{"compound": "alpha-Sr2VO4(001) slab", "space_group": "I4/mmm", "system": "6.4 Å film", "method": "DFT (PBEsol)", "vacuum work function [eV]": 1.90}
{"compound": "rhombohedral InAlO3", "space_group": "R32", "system": "Zn dopant on an Al site (Zn_Al), 1 in 8", "method": "DFT (PBE)", "substitution energy [eV]": 5.51}